DFT results

2H-elemental silicon(0001) surface, outermost layer Si, subsurface Si
functional: r2SCAN
outer atoms move out from slab middle (Si): -0.11 Å

Ti₆Mn₅Si(011) surface (Pmmn, No. 59), outermost layer Si, subsurface 2 Ti
functional: r2SCAN
outer atoms move out from slab middle (Si): -0.18 Å